Computed values

## ScRhPtCu [Pmmm, orthorhombic]
r2SCAN meta-GGA results
unscreened plasma energy of free electrons: 4.65 eV
least unscreened plasma energy over polarisations: 3.88 eV
lowest plasmon: 11.47 eV
sunlight absorbed by an opaque piece: 42 %
daylight through a 10 nm film: 15 %
width of hyperbolic range: 0.00 eV